DFT results

According to HISS, an Al-for-Ge substitution at the (Ge2O)≡Ge• dangling-bond site near GeO2 on Ge(001) (at a depth of 0.8 Å in the Ge from interface 1) (remark: one site in one model; the defect moves or rebonds away from this site; a hybrid's energy for a metal is a doubtful reference; not checked against measurements) has a passivation reaction energy (negative if exothermic) exchanging atoms with fcc Al and Ge (Fermi level at mid-gap of Ge) of -2.74 eV.